{"compound": "ordered Sr0.5Ca0.5Si2", "space_group": "I-4m2, no. 119", "method": "HSE06", "computed band-gap energy [eV]": 0.0}
{"compound": "titanium tin antimonide TiSnSb", "space_group": "Fddd, no. 70", "method": "HSE12", "computed band-gap energy [eV]": 0.0}
{"compound": "InGa3P3Sb", "space_group": "P3m1, no. 156", "method": "PBEsol", "computed band-gap energy [eV]": 0.0}
{"compound": "intermetallic GdIn", "space_group": "R-3m, no. 166", "method": "PBEsol+SOC", "computed band-gap energy [eV]": 0.0}
{"compound": "D023 MgAg3 (100)", "system": "8.1 Å film", "method": "r2SCAN+rVV10", "computed band-gap energy [eV]": 0.0}
{"compound": "LiSnS2", "space_group": "R-3m", "method": "TASK", "computed band-gap energy [eV]": 0.0}
{"compound": "InSbS", "space_group": "C2/m, no. 12", "system": "two-dimensional (2D) nanosheet, 1 layer", "method": "r2SCAN+D4", "computed band-gap energy [eV]": 2.2}
{"compound": "intermetallic Au5Ag6Ga", "system": "(001)-oriented slab, about 12 Å thick ({110} on the underlying tetragonal axes), with Li for the outermost Ag", "method": "HSE06", "computed band-gap energy [eV]": 0.0}
{"compound": "gallium chloride GaCl", "space_group": "C2/m, no. 12", "method": "r2SCAN+D4", "computed band-gap energy [eV]": 0.8}
{"compound": "hafnium zirconium cobalt arsenide HfZrCoAs", "system": "(100)-oriented slab, about 10 Å thick (on the ordered crystal's own axes)", "method": "optPBE-vdW", "computed band-gap energy [eV]": 0.0}
{"compound": "D019 MoIr3 (0001)", "system": "8.7 Å film", "method": "HSE06", "computed band-gap energy [eV]": 0.0}
{"compound": "NiTaO4", "space_group": "I41md", "method": "PBEsol", "computed band-gap energy [eV]": 0.4}
{"compound": "intermetallic RuIr2NiAl4 (110)", "space_group": "P4mm, no. 99", "system": "8.4 Å film", "method": "r2SCAN+rVV10", "computed band-gap energy [eV]": 0.0}
{"compound": "HfNbN", "space_group": "P4/nmm", "method": "PBEsol", "computed band-gap energy [eV]": 0.0}
{"compound": "ruthenium hydride RuH", "space_group": "Fm-3m, no. 225", "system": "(110) face, 8.4 Å film", "method": "HISS", "computed band-gap energy [eV]": 0.0}
{"compound": "V2HfMoO8", "space_group": "Cmm2", "system": "(100) surface, 9.8 Å film", "method": "HSE06", "remark": "doubtful", "computed band-gap energy [eV]": 0.5}
{"compound": "intermetallic BaGaAl (11-20)", "space_group": "P-6m2, no. 187", "system": "17.7 Å film", "method": "r2SCAN+D3(BJ)-ATM", "computed band-gap energy [eV]": 0.0}
{"compound": "CdO", "space_group": "P63/m", "system": "(0001) surface, 7.4 Å film", "method": "HSE06", "computed band-gap energy [eV]": 2.3, "observed": "bulk CdO (Fm-3m): optical gap 2.5 eV"}
{"compound": "ordered Ge0.5Si0.5O2", "space_group": "Cmmm, no. 65", "method": "PBEsol", "computed band-gap energy [eV]": 3.0}
{"compound": "Co4V2Si3Ge", "space_group": "Amm2, no. 38", "method": "PBEsol+DMFT", "computed band-gap energy [eV]": 0.0}
{"compound": "Nb3AsP2", "space_group": "Fdd2", "system": "(100) surface, 3.6 Å film", "method": "HSE06", "remark": "doubtful", "computed band-gap energy [eV]": 0.6}
{"compound": "strontium rhodium arsenide SrRhAs", "space_group": "P63/mmc, no. 194", "system": "(11-20) face, 8.3 Å film", "method": "PBEsol", "computed band-gap energy [eV]": 0.0}
{"compound": "Y7Pd2Se2", "space_group": "Imm2", "system": "(010) surface, 7.6 Å film", "method": "HSE06", "computed band-gap energy [eV]": 0.0}
{"compound": "intermetallic NiCu3 (110)", "space_group": "P4/mmm, no. 123", "system": "8.8 Å film", "method": "HSE06", "computed band-gap energy [eV]": 0.0, "observed": "bulk Cu0.75Ni0.25 (alloy, Fm-3m): band gap 0 eV (metallic, no gap)"}